According to r2SCAN, Cu$_{3}$FeS$_{4}$ (#215) (at 300 K) has a cubic forces at classical thermal displacements percent of harmonic of 24, a four phonon percent of heat carrying phonons scattering of 25 and a tunnelling percent of conductivity of 1.
According to r2SCAN and r2SCAN+rVV10, ScSb$_{3}$S$_{6}$ (#11) has a static dielectric constant of 38.9.
According to r2SCAN, NiMnSe$_{2}$ (#164) (remark: without LO-TO splitting) has a highest zone-center phonon of 211 cm⁻¹.
At the r2SCAN+U level, Mn2FeCr3O8 (R-3m) shows a rms displacement along one axis at 0 K (Mn) of 0.042 Å, a rms displacement along one axis at 0 K (Fe) of 0.039 Å, a rms displacement along one axis at 0 K (Cr) of 0.036 Å and a rms displacement along one axis at 0 K (O) of 0.051 Å.